Calculated properties

According to r2SCAN+rVV10, a (112) slab of Ga₂PbTe (I4̄2d, #122) has a surface energy of 0.55 J m⁻².